{"formula": "disilicon dinitride oxide (Si2N2O)", "sg": "Cmc2_1, No. 36", "case": "C–P complex (C_N–P_Si), charge +1, spin 1/2, about C1 symmetry, nucleus: C with 1 P at 1.73 Å and 2 Si at 1.83 to 1.84 Å, part of the defect and with the most spin", "xc": "PBEsol on HSE06 geometries", "carbon-13 contact hyperfine coupling [MHz]": 50.1, "b(¹³C) (where A∥ = a + 2b) [MHz]": 60.7, "Voronoi spin population of the atom [electrons]": 0.698}